[r²SCAN+rVV10] Si(100)-(2×1), with one Br on each dimer atom, after replacing 0.8 Br per nm² by F, removal of one surface atom as SiF(g), 1.18 nm² cell (remark: not checked against measurements; an upper bound): removal energy (at the easiest site found, with any ligands taken from the surface) = 6.19 eV